First-principles data

Crystal & Symmetry & Method & Result \\
\hline
KLi2AsBr6 & R-3 & HSE & computed min. direct gap 4.08 eV; computed band-gap energy (incl. SOC) 3.89 eV \\
LiHfIrSi & F-43m & HSE & computed min. direct gap 3.04 eV; computed band-gap energy (incl. SOC) 2.43 eV; computed smallest direct gap including spin–orbit coupling (SOC) 2.84 eV \\
ScHf2Ti3N6 & C2/m & r²SCAN & reflection dip wavelength λ$_{dip}$ 390 nm; R at the reflectance dip 14 % \\
AcRbSiO$_{4}$ & P2$_{1}$/m & r²SCAN & heat of formation -3.09 eV per atom \\
SnAlSr$_{2}$S$_{5}$ & Cmc2$_{1}$ & r²SCAN & product of resistivity and electron mean free path along the least favourable axis 77.9 ×10⁻¹⁶ Ω m² \\
Rb$_2$KInF$_6$ & P2$_1$/c & r²SCAN & electron effective mass for density of states calculations 0.58 m0; 300 K effective density of conduction-band states N$_{C}$ 1.1e+19 cm⁻³; CB1–CB2 separation 1.23 eV; hole mass 7.9 m0; m*$_{DOS}$,h 19 m0; 300 K effective density of valence-band states N$_{V}$ 2.1e+21 cm⁻³ \\
K$_{2}$B$_{12}$F$_{12}$·2H$_{2}$O & P2$_{1}$/c & r²SCAN & heat of formation -1.83 eV per atom \\
Sn$_{2}$Cs$_{2}$SeS$_{2}$ & C2/m & HSE & computed min. direct gap 1.07 eV; computed band-gap energy (incl. SOC) 0.92 eV; computed smallest direct gap including spin–orbit coupling (SOC) 1.05 eV \\
MnLaGeO$_{5}$ & P-1 & HSE & computed energy band gap 2.97 eV \\
AlAuTe$_{2}$ & Ibam & HSE & computed energy band gap 1.41 eV \\
LiAlI$_{4}$O$_{12}$ & P-1 & r²SCAN+rVV10 & hole mass 26° off the bc-plane normal 3.2 m0; hole effective mass at 20 degrees from the crystallographic c direction 4.8 m0; hole effective mass at 18° from the b axis 6.0 m0 \\
Bi$_{5}$Ba$_{8}$Sb & I-4 & r²SCAN+rVV10 & bulk modulus B 28 GPa \\